Y4Ga2N [I4/mmm]
functional: PET-OMat-S (machine-learned potential)
volume: 23 Å^3/atom

Sr₃In₃SnGe₂H₃ [R3]
functional: DFT (r2SCAN)
directionally averaged hole effective mass (harmonic mean): 0.130 m0
isotropic shear modulus μ (Hill approximation): 31.40 GPa
E_VRH: 76.00 GPa
energy of mixing ΔE_mix (reference states: SrInGeH and SrInSnH, both in space group P3m1): 2.696 meV per atom
Poisson's ratio (Voigt–Reuss–Hill average): 0.210
polycrystalline longitudinal sound velocity: 4.025 km s⁻¹

Sr₄RhAg, film, in (010) orientation,, ca. 14 Å thick, in the ordered crystal's own setting, outermost Sr sites occupied by La
functional: DFT (r2SCAN)
electron work function: 2.8 eV

TaWS₃Se [Pm]
functional: HSEsol
N(E) within ~0.4 eV of E_F: 0.309 states/eV per atom

HfZrTiTe3Se3 [Cm]
functional: rev-vdW-DF2
calculated electronic band gap: 0.0 eV

MnIr₇ [I4/mmm], V_Mn×, supercell of 32 atoms, under iridium-rich conditions
functional: PET-OMat-S (machine-learned potential)
formation enthalpy: 1.5 eV

CaCuAs [P31m], Cd_Cu, 1/9 substitution
functional: DFT (PBEsol)
substitution energy E_sub: 0.6 eV

Nb₅Bi [C2/m], Sb_Bi, 1/4 substitution
functional: DFT (PBEsol)
N(E) within ~0.4 eV of E_F: 0.831 states/eV per atom